DFT results

Within r²SCAN+rVV10, wurtzite AlN with 8.33% B on the cation sublattice ((0001) film at -2% biaxial strain, one quasi-random Al44B4N48 cell) (remark: not checked against measurements) is found to have a static permittivity perpendicular to c (at fixed strain) of 7.77 and a static permittivity along c (at fixed strain) of 9.40.